First-principles data

With r2SCAN, we obtain for a (10-10)-oriented hexagonal Co1 Ge1 Ni1 surface [No. 189] (thickness t = 17.1 Å) a work function of 4.66 eV.
Calculations on a (110)-oriented tetragonal Mg3 Sn1 Zn2 surface [No. 123] (thickness t = 9.4 Å) with HSE06 yield a calculated band gap of 0.00 eV.